DFT results

DFT (PBEsol) gives WGeSi [I4mm] a cell parameter a of 3.256 Å, a lattice constant c of 8.016 Å, a density of 11.12 g cm⁻³, an average nearest-neighbor distance ⟨d_NN⟩ of 2.631 Å and a minimum nearest-neighbour distance of 2.630 Å.